Calculated properties

the gas-phase dissociative ionization e⁻ + GeMe3(NHMe) → GeMe3⁺ + NHMe + 2 e⁻ by r2SCAN-D4//ωB97X-D3(BJ) (remark: not checked against measurements) => thermodynamic threshold energy at 0 K 9.57 eV